First-principles data

HSE06 hybrid DFT predicts that SiTeS [P2_1/c] has a volume per atom of 34.0 Å³ per atom.